DFT results

Task: estimate the r2SCAN result for Y₂AlSn₂ (Immm).
Answer: V/N 25.4 Å^3/atom

Task: estimate the r2SCAN+SOC result for A15 trimolybdenum silicide (remark: doubtful: the k-mesh, or the interpolation on it, may be too coarse).
Answer: electronic DOS in a window of about ±0.4 eV centered on the Fermi energy 0.462 states/eV per atom

Task: estimate the mBJ result for K₂ZnCdF₆ (P4/mmm) (1/1 SL).
Answer: effective mass of electrons 0.59 mₑ

Task: estimate the MGGAC result for B₂SbP (Pmc2₁).
Answer: m_h* (harmonic average over directions) 0.327 mₑ

Task: estimate the PET-OMat-S (machine-learned potential) result for ZrSnSe4 (I-4) (remark: doubtful: it relaxed to a cell whose proportions differ from the given one's by over 8%).
Answer: V/N 34.8 Å^3/atom

Q: What does r2SCAN give for AgPtCu₂ (P2/c) (2/2 SL)?
A: The formation energy from the elements is 0.00 eV atom⁻¹.

Q: What does SG4 give for ZnSnTe2 (R-3m) (1 + 1 superlattice)?
A: The electronic DOS in a window of about ±0.4 eV centered on the Fermi energy is 0.306 states/eV per atom.

Q: What does MS1 give for YBiO₃ (P3m1) (1/1 SL)?
A: The V/N is 14.7 Å^3/atom.